Simulation summary

HSE03 run on Au4Ag2ZnCd (I4/mmm), +1% uniaxial strain along [110] finished: electronic density of states near the Fermi level (within about 0.2 eV) = 0.229 states/eV per atom, strain energy per atom = 0.418 meV per atom, longitudinal stress in uniaxial tension (+) or compression (−) = 0.754 GPa
r2SCAN meta-GGA run on Pd5PtAg2 (P2/m) finished: average volume per atom = 15.4 Å³/atom